{"formula": "isolated Se⁰–Ir⁰ atom pair", "case": "lowest electronic state found, head-on collision, by centre-of-mass energy", "xc": "scalar-relativistic r2SCAN", "remark": "not checked against measurements", "minimum interatomic separation R_min in a collision at 300 eV [Å]": 0.921, "minimum interatomic separation R_min in a collision at 1000 eV [Å]": 0.682, "minimum interatomic separation R_min in a collision at 3000 eV [Å]": 0.505}
{"formula": "short-circuited thin-film capacitor of (001)-oriented P4mm BaTiO3 contacted by the RuO2 planes of two SrRuO3(001) electrodes", "case": "17 cation planes thick, ending in BaO, cubic perovskite SrRuO3 strained to fit the film, abrupt single-domain model, with Sr in place of all the outermost cations at its top interface, polarized away from the top interface", "xc": "RPBE on r2SCAN+rVV10 geometries", "remark": "the same calculation in HSE06 missed its lab check; sensitive to spin; a band edge may be pinned at the Fermi level", "conduction-band offset from the electrode Fermi level (P away from the interface) [eV]": 0.91, "n-type Schottky barrier with polarisation pointing towards the interface [eV]": 0.18, "depth of the valence-band maximum below the electrode Fermi level (P away from the interface) [eV]": 0.97, "hole injection barrier at the electrode to which the polarization points [eV]": 1.71}
{"formula": "clean Cu(111)", "case": "Br atom (bonded to Zr, and to 2 Cu of the surface; one of 2 alike) of intact adsorbed ZrBr4, coverage 1.14 per nm²", "xc": "r2SCAN ΔSCF on r2SCAN+rVV10 geometries", "remark": "not checked against measurements", "Br 3d5/2 binding energy shift relative to Br bonded to Zr in gas-phase ZrBr4 (work function of the adsorbate-free surface added) [eV]": -2.21, "initial-state component of the Br 3d5/2 binding energy shift with respect to Br bound to Zr in gaseous ZrBr4, vacuum-referenced by adding the adsorbate-free surface's work function [eV]": 0.24, "final-state contribution to the Br 3d5/2 core-level shift relative to Br bonded to Zr in gas-phase ZrBr4, with the work function of the adsorbate-free surface added [eV]": -2.45}
{"formula": "gaseous SiEt(NMe2)", "case": "name: (dimethylamido)(ethyl)silicon", "xc": "r2SCAN-D4//ωB97X-D3(BJ)", "remark": "not checked against measurements; more diffuse functions might bind the anion more; the ion is at best metastable", "adiabatic electron affinity (EA_a) [eV]": 0.11, "vertical detachment energy of the anion [eV]": 0.43}
{"formula": "the gas-phase reaction Al(dmap)(CH3)2 → Al(dmap)(CH3) + CH3", "case": "dmap: 1-dimethylamino-2-propoxide", "xc": "RPBE//PBE0-D3(BJ)", "remark": "not checked against measurements", "ΔHr(T = 298 K) [kJ mol⁻¹]": 313.2}
{"formula": "conversion of SiH2F(GeH3) and H2O to SiHF(OH)(GeH3) and H2 in an aqueous medium", "case": "undissociated molecules at 1 mol/L in pure water, no explicit solvent", "xc": "ωB97M-V/SMD//B3LYP-D4", "remark": "checked against only a few measurements", "ΔG of reaction (25 °C) [kJ mol⁻¹]": -82.2, "change in electronic energy on reaction [kJ mol⁻¹]": -70.1}
{"formula": "hydroxylated m-HfO2(-111) surface (OH coverage: 2.3 nm⁻² terminal, 2.3 nm⁻² bridging)", "case": "band of the O-H stretch of hydrogen-bonded OH bonded to two Hf (one mode per cell) at the reacting site after the step OH* + EtSH → SEt* + H2O, 1.3 nm² cell", "xc": "PBEsol", "remark": "not checked against measurements; the product may have lower forms", "IR band intensity per simulation cell (electric field along the surface normal) [km/mol]": 25}
{"formula": "free-electron attachment to vapor-phase InF3(C2H4) releasing one fluorine atom and leaving InF2(C2H4)⁻ as a loosely bound adduct of its fragments", "xc": "ωB97M-V//ωB97X-D3(BJ)", "remark": "not checked against measurements", "thermochemical onset at 0 K [eV]": 1.70}
{"formula": "gaseous MoCl2I", "case": "name: dichloroiodomolybdenum", "xc": "ωB97X-D3(BJ)", "Hirshfeld charge of the molybdenum atom [e]": 0.49, "Hirshfeld atomic charge of each Cl [e]": -0.18, "Hirshfeld charge of the iodine atom [e]": -0.12, "Hirshfeld spin population ρ_spin(Mo)": 2.70, "per-atom Cl Hirshfeld spin population": 0.10, "Hirshfeld spin population ρ_spin(I)": 0.10}
{"formula": "Ta", "sg": "Im-3m", "case": "slip by 1/2[1-11] on (110), under 3% tensile strain along the plane's normal, counting the work against that constant stress", "xc": "r2SCAN", "remark": "not checked against measurements", "unstable stacking fault energy γ_usf with relaxation only normal to the slip plane [mJ/m²]": 652, "position of the unstable stacking fault as a fraction of the slip vector (normal relaxation only)": 0.5, "τ_max (relaxed only along the normal) [GPa]": 7.13}
{"formula": "wurtzite GaN with zirconium substituted on 12.5% of cation sites and a compensating cation-vacancy concentration of 4.17% of cation sites", "case": "stress-free, one quasi-random Ga40Zr6N48 cell, uniform polarization reversal through the layered hexagonal structure", "xc": "PBEsol", "remark": "not checked against measurements", "ferroelectric switching energy barrier [meV per formula unit]": 293.3, "reaction energy of polarization switching, E_final − E_initial, without dopant rearrangement [meV per formula unit]": 2.3, "spontaneous polarization Ps (half the switched charge along c) [μC/cm2]": 120.3}
{"formula": "gas-phase ion-pair formation e⁻ + GeH2Me2 → GeH2Me⁺ + CH3⁻ + e⁻", "xc": "r2SCAN-D4//ωB97X-D3(BJ)", "remark": "not checked against measurements", "thermochemical onset at 0 K [eV]": 10.67}
{"formula": "monoclinic HfO2 (P21/c) alloyed with Ce at 6.25% of the metal sites", "case": "clamped to the polar phase's (111) plane at +2% biaxial strain, in its own lowest orientation, one quasi-random Hf30Ce2O64 cell", "xc": "r2SCAN", "remark": "not checked against measurements", "⟨ε^S⟩, static relative permittivity": 19.8, "clamped static out-of-plane κ for a long axis about 55° and a 2-fold axis about 55° to the film normal, the normal lying in the obtuse angle": 20.8, "direction-averaged optical permittivity": 4.83, "smallest principal value of εr^S (static)": 16.7, "intermediate principal clamped static permittivity ε^S": 21.0, "highest principal static k value at fixed strain": 21.9}
{"formula": "wurtzite-structure Al0.67Sc0.33N with 4.17% of its cation sites occupied by Gd", "case": "stress-free, one quasi-random Al30Sc16Gd2N48 cell", "xc": "r2SCAN+rVV10", "mean Z*⊥(N), perpendicular to c [e]": -2.80, "mean BEC of N along c [e]": -2.95}
{"formula": "molecule of N2 occupying an interstice in an amorphous oxide of In and Zn in the atomic ratio 2:1", "case": "at a site beside a void where it rests at charge 0 as an N2 molecule, with N bonded to Zn at 2.43 Å, and N bonded to no metal, Fermi level at the conduction band minimum, against N2 gas", "xc": "DD-PBE0", "remark": "a learned potential made the glass; not checked against measurements; without dispersion; one site in one model", "charged-state formation energy (q = 0) [eV]": 1.98}
{"formula": "amorphous In-Ga-Zn oxide (In:Ga:Zn = 2:1:1)", "case": "O atom (bonded to 3 In and 1 Zn; 3.26 Å from the defect) at an O vacancy (charge 0; the missing O was bonded to 3 In and 1 Zn; nearest metals Zn at 1.7 Å, In at 2.1 Å, In at 2.1 Å, In at 2.6 Å and In at 3.5 Å)", "xc": "r2SCAN", "remark": "such values missed their lab check; a learned potential made the glass", "¹⁷O quadrupolar coupling constant C_Q [MHz]": -3.32, "quadrupolar asymmetry parameter ηQ": 0.71}
{"formula": "N (interstitial) at the C54-TiSi2 (131) twin GB", "case": "2.74 solute atoms per nm², with a the shortest axis and c the longest", "xc": "LAK + Landauer transport", "remark": "the same calculation in r2SCAN missed its lab check on pure metals' clean boundaries; may not be converged", "increase in resistance-area product over the clean boundary [fΩ m²]": 0.12, "areal resistance [fΩ m²]": 2.03, "mean reflection coefficient for electrons [%]": 56.1, "G/A (Landauer) [×10¹⁵ S/m²]": 0.2760}
{"formula": "cyclo[CH2CH2CHCHCH]* → CpH* + H* on Rh(211)", "xc": "rev-vdW-DF2", "remark": "not checked against measurements", "energy change of the surface reaction, each species adsorbed on its own [eV]": -0.46}
{"formula": "gaseous ScCl3(NHMe2)", "xc": "PBE0-D3(BJ)", "d(Sc-Cl), centre to ligand [Å]": 2.306, "d(Sc-N), centre to ligand [Å]": 2.235, "IAO charge on the central Sc [e]": 1.24, "QTAIM charge on the central Sc [e]": 2.00}
{"formula": "a-InGaZnO4 obtained at a quenching rate of 270 K ps⁻¹", "case": "Ga atom (bonded to 4 O; 3.51 Å from the defect) at an O vacancy (charge +2; the missing O was bonded to 2 In and 2 Zn; nearest metals In at 2.2 Å, In at 2.4 Å, Zn at 2.7 Å, Zn at 2.9 Å and Zn at 3.1 Å)", "xc": "r2SCAN", "remark": "not checked against measurements; a learned potential made the glass; without the cell's charged background, about 0.2 eV higher per unit of positive charge; with the core hole its sign may differ", "initial-state contribution to the Ga 1s binding energy shift from the average over Ga atoms in the defect-free film [eV]": 0.33, "Ga 1s BE shift (initial state only, same atom, defective minus pristine) [eV]": 0.47}
{"formula": "gas-phase dipolar dissociation e⁻ + CuCl(OH2) → CuCl⁻ + H2O⁺ + e⁻", "xc": "ωB97M-V//ωB97X-D3(BJ)", "remark": "not checked against measurements", "thermochemical onset at 0 K [eV]": 12.34}
{"formula": "a Ga vacancy with added H near the interface of amorphous HfO2 on amorphous InGa3Zn2O8", "case": "3.0 Å into the amorphous InGa3Zn2O8 from interface 1", "xc": "r2SCAN", "remark": "one site in one model; a metastable level in HSE06; the glass itself may hold the carrier; the passivant doesn't stay bonded at the defect; the defect moves or rebonds away from this site; includes a wider rearrangement of the stack; the same calculation in HSE06 missed its lab check", "(+3/+2) charge transition level above the VBM of amorphous InGa3Zn2O8 [eV]": 0.50}
{"formula": "gas-phase dissociative ionization e⁻ + Zn(SMe) → Zn + SMe⁺ + 2 e⁻", "xc": "PBE0-D3(BJ)//ωB97X-D3(BJ)", "remark": "not checked against measurements", "thermochemical onset at 0 K [eV]": 10.13}
{"formula": "H⁺ release in aqueous medium ([Sb(OH)3] + H2O ⇄ [Sb(OH)4]⁻ + H⁺)", "xc": "ωB97M-V/C-PCM//B3LYP-D4 with no outer waters and a literature proton hydration energy", "remark": "the same calculation in ωB97M-V/SMD missed its lab check", "ionisation constant pKa at 25 °C": 13.7}
{"formula": "amorphous multicomponent oxide with In, Ga and Zn cations in a mole ratio of 1:3:6", "case": "Zn atom (neighbours O at 1.96, 2.01, 2.16 and 2.20 Å; H at 1.73 Å; nearest metal Ga at 3.09 Å; 1.73 Å from the defect) at an O vacancy holding one H (charge 0; as H on metal; the missing O was bonded to 1 Ga and 2 Zn; nearest metals Ga at 1.7 Å, Zn at 1.8 Å, Zn at 2.2 Å, Zn at 2.6 Å and Ga at 3.2 Å)", "xc": "r2SCAN", "remark": "not checked against measurements; a learned potential made the glass; the isotropic part lacks core polarization; this form is never the stable one in HSE06", "A_iso(⁶⁷Zn) [MHz]": 38.7, "⁶⁷Zn hyperfine principal value (smallest in magnitude) [MHz]": 33.4, "⁶⁷Zn hyperfine principal value (intermediate in magnitude) [MHz]": 35.2, "⁶⁷Zn hyperfine coupling Azz (largest-magnitude principal value) [MHz]": 47.5}
{"formula": "the aqueous cleavage of the Al-O bond of Al(OH)2(H2O)-OSi(OH)3 (a cluster model of a silicate of Al) by acetic acid", "case": "3 further explicit waters, etchant at 1 mol/L, a path on which the metal first binds the new group", "xc": "PBE0-D3(BJ)/SMD//B3LYP-D4", "remark": "this method missed its lab check; includes the metal's uptake of water; the metal may hold too few waters; forms with a further bridge, which can be much lower, were left out", "complexation free energy at 25 °C (reactant complex minus separated reactants) [kJ mol⁻¹]": -24.8, "relative Gibbs energy of TS1 (Al-O formation, 25 °C, separated reactants taken as zero) [kJ mol⁻¹]": -11.7, "G(first intermediate) − G(separated reactants) at 25 °C (intermediate with the bond intact and a new non-water group on the metal) [kJ mol⁻¹]": -22.1, "TS2 free energy referenced to the free reactants (H-transfer step, T = 25 °C) [kJ mol⁻¹]": -6.9, "Gibbs free energy of the second intermediate (bond intact, new non-water ligand on the metal) relative to the separated reactants at 25 °C [kJ mol⁻¹]": -5.8, "Gibbs free energy change from the isolated reactants to transition state 3 (aluminum–oxygen bond scission) at 25 °C [kJ mol⁻¹]": 11.4}
{"formula": "cubic Co (cobalt metal)", "sg": "Fm-3m, cubic", "case": "neutral V_Co defect, ferromagnetic", "xc": "RPBE", "remark": "not checked against measurements", "energy of formation [eV]": 1.70, "experimental value": "Co (fcc, Fm-3m): vacancy formation energy 1.25 eV (polycrystal, 833 to 1333 K, inferred from quenched-in internal friction, attribution to single vacancies uncertain, quenching)"}
{"formula": "bare, distorted (100) surface of cubic TaN", "case": "surface Ta atom (bonded to 5 N, and to N of the adsorbate; 0.5 Å below the adsorbate-free surface's top heavy atom) beside intact adsorbed pyridine, coverage 0.65 per nm²", "xc": "r2SCAN on r2SCAN+rVV10 geometries", "remark": "the thin slab distorts; the surface is metastable, as it has a lower form", "initial-state Bader charge of Ta (no core hole) [e]": 2.02, "net Bader charge of the core-ionized tantalum atom, core-hole charge included [e]": 1.52}
{"formula": "cubic Cu2O (dicopper oxide)", "sg": "Pn-3m, cubic", "case": "Hf_Cu defect, in the growth that favours it most, with chemical potentials relative to the elements of -8.27 eV for Hf and 0 eV for Cu", "xc": "r2SCAN with HSE06 band edges", "remark": "not checked against measurements", "formation energy at the VBM for charge state +1 [eV]": 5.22, "formation energy with the Fermi level at midgap [eV]": 6.24}
{"formula": "gas-phase reaction Sn(iPr)4 → SnH(iPr)3 + propene", "xc": "CCSD(T)//PBE0-D3(BJ)", "remark": "not checked against measurements", "298 K reaction enthalpy [kJ mol⁻¹]": 93.6}
{"formula": "H-capped silicon (100)-(2×1) surface, one H on each atom of the dimers", "case": "reaction Si-H* + SiCl4 → Si-Cl* + SiHCl3, 1.18 nm² cell, gas at 10 Pa", "xc": "transition-state theory on rev-vdW-DF2//r2SCAN+rVV10", "remark": "this method missed its lab check on sticking probabilities", "Arrhenius activation energy for reaction from the adsorbed state (250 °C) [eV]": 1.51, "lg(k/s⁻¹) for the reaction starting from the adsorbed state, 250 °C": -2.5, "log kb (base 10, backward reaction, s⁻¹) at 250 °C": -3.7, "log10 of the reaction probability per impingement at T = 250 °C": -16.3}
{"formula": "elementary step acac* + H2O* -> Hacac* + OH* on the Mo(110) surface", "case": "Hacac: acetylacetone (enol), acac: acetylacetonate", "xc": "optB88-vdW//rev-vdW-DF2", "remark": "not checked against measurements", "energy change of the surface reaction, each species adsorbed on its own [eV]": -0.09}